Simulation summary

r2SCAN predicts that Nb3Mn5Al2 in I4/m has a bulk modulus of 107 GPa. r2SCAN+U gives potassium copper manganese fluoride (KCuMnF₆) in P4₂/mmc, no. 131 a bulk modulus of 64 GPa.